First-principles data

We ran r2SCAN meta-GGA on L21 Ni2MnSn and found that its mean density of states in a window of roughly ±0.2 eV centred on EF is 0.501 states/eV per atom, its mean carrier speed at the Fermi energy is 5.797 10⁵ m/s, its spin polarization near EF is -22.09 % and its max. atomic spin moment ms is 3.840 μB.
When a (110) slab of tetragonal CaCrO4 (calcium chromate(VI)) in I41/amd (7.8-Å-thick slab) is calculated with r²SCAN+rVV10 (remark: doubtful), the EA is 5.1 eV.